DFT results

HSE06+SOC predicts that monoclinic O₂ScTeY [#11] has an intrinsic σ/τ along the most conductive axis at 900 K of 8.8e-05 ×10¹⁸ per Ω m s, a second-largest eigenvalue of the σ/τ tensor at zero doping and 900 K of 4.1e-05 ×10¹⁸ per Ω m s and an intrinsic conductivity per relaxation time σ/τ at 900 K along the least conductive axis of 1.7e-05 ×10¹⁸ per Ω m s. DFT-r2SCAN predicts that cubic barium aluminum niobate [#225] (at a temperature of 300 K) has a lattice thermal conductivity of 8.6 W/m-K, a k_L (no isotope scattering) of 8.7 W/m-K, a lattice thermal conductivity of a polycrystal with 100 nm grains of 5.5 W/m-K, a phonon thermal diffusivity of 3.3 mm²/s, a constant-volume volumetric heat capacity ρc_v of 2.59 MJ/(m³ K) and an anharmonic phonon line width in % of frequency (heat-capacity-weighted average) of 1.9. r²SCAN+U gives monoclinic ferric phosphate an iron phonon band centre of 269 cm⁻¹, a phosphorus phonon band centre of 642 cm⁻¹ and an oxygen phonon band centre of 505 cm⁻¹. DFT-r2SCAN predicts that tetragonal N₂OZr₂ [#139] has a phonon cutoff frequency of 934 cm⁻¹, a highest long-wavelength LO phonon frequency ω_LO of 934 cm⁻¹, an average phonon frequency of 377 cm⁻¹, a first-moment Debye temperature of 723 K, a widest gap in the phonon density of states of 0 cm⁻¹ and a zero-point energy correction of 70.1 meV/atom. HSE06+SOC gives free holes in hexagonal AsInOSr [#186] a thermoelectric power (TEP) at 900 K with doping of 1e+18 per cubic centimetre of 596 μV K⁻¹, a thermoelectric power (TEP) at 900 K with doping of 1e+19 per cubic centimetre of 400 μV K⁻¹, a thermoelectric power (TEP) at 900 K with doping of 1e+20 per cubic centimetre of 220 μV K⁻¹ and a thermoelectric power (TEP) at 900 K with doping of 1e+21 per cubic centimetre of 96 μV K⁻¹. HSE06+SOC gives orthorhombic AgAuBaSe₂ [#67] a conductivity-to-relaxation-time ratio (undoped, a direction, 600 K) of 3.3e-05 ×10¹⁸ per Ω m s, a conductivity-to-relaxation-time ratio (undoped, a direction, 900 K) of 0.0036 ×10¹⁸ per Ω m s, an intrinsic σ/τ along b at 600 K of 4.4e-05 ×10¹⁸ per Ω m s, an intrinsic σ/τ along b at 900 K of 0.0048 ×10¹⁸ per Ω m s, an undoped electrical conductivity over relaxation time along the c axis at 600 K of 1.5e-05 ×10¹⁸ per Ω m s and an undoped electrical conductivity over relaxation time along the c axis at 900 K of 0.0017 ×10¹⁸ per Ω m s. r²SCAN+U predicts that orthorhombic chromium vanadate has an rms vibrational amplitude of chromium along a single axis at T = 298 K of 0.062 Å, an rms vibrational amplitude of vanadium along a single axis at T = 298 K of 0.062 Å and an rms vibrational amplitude of oxygen along a single axis at T = 298 K of 0.080 Å. r²SCAN+rVV10 gives tetragonal AlAs₃In₂ [#119] a mean on-site interatomic force constant (IFC) for In of 139 N/m, a mean on-site interatomic force constant (IFC) for Al of 143 N/m and a mean on-site interatomic force constant (IFC) for As of 160 N/m.